Computed values

r2SCAN+SOC run on monoclinic BiSnSe3 [P2_1/m] (remark: doubtful: it includes the strain energy of another functional's geometry) finished: enthalpy of formation = -0.32 eV atom⁻¹
r²SCAN run on hexagonal IrCr3Hf2 [P6_3/mmc] finished: enthalpy of formation = -0.25 eV atom⁻¹
SevenNet-l3i5 (machine-learned potential) run on Co3Cu4Ni [Pm] finished: enthalpy of formation = 0.07 eV atom⁻¹
GGA-PBEsol run on orthorhombic Mo2WNb3 [Imma] finished: enthalpy of formation = -0.10 eV atom⁻¹
GGA-PBEsol run on Ti2TaMo3 [P3m1] finished: enthalpy of formation = -0.09 eV atom⁻¹
PET-OMAD-S (machine-learned potential) run on monoclinic Al2Ga3As4Sb [Cm] finished: enthalpy of formation = -0.30 eV atom⁻¹
GGA-PBEsol run on orthorhombic Co5NiPt4 [Cmmm] finished: enthalpy of formation = -0.06 eV atom⁻¹
LDA run on monoclinic WSnNb6S16 [Pm] (remark: doubtful: it includes the strain energy of another functional's geometry) finished: enthalpy of formation = -1.12 eV atom⁻¹
r2SCAN+D3(BJ)-ATM run on monoclinic AlIn2Sc3N6 [P2/m] finished: enthalpy of formation = -1.27 eV atom⁻¹
GGA-PBEsol run on rhombohedral CsClF6 [R-3] finished: enthalpy of formation = -1.31 eV atom⁻¹
HSE run on hexagonal Sr3Na3As2Sb [P-62m] finished: enthalpy of formation = -0.96 eV atom⁻¹
r²SCAN run on Li4Tl2ICl5 [I-42m] finished: enthalpy of formation = -1.65 eV atom⁻¹
r²SCAN run on orthorhombic In5Hf3 [Cmmm] finished: enthalpy of formation = -0.20 eV atom⁻¹
r²SCAN run on hexagonal Sc2As [P-62m] finished: enthalpy of formation = -1.09 eV atom⁻¹
GGA-PBEsol run on triclinic Ga3AlHf8S2 [P1] finished: enthalpy of formation = -0.75 eV atom⁻¹
SCAN+rVV10 run on rhombohedral AlV3Zr2 [R-3m] finished: enthalpy of formation = -0.12 eV atom⁻¹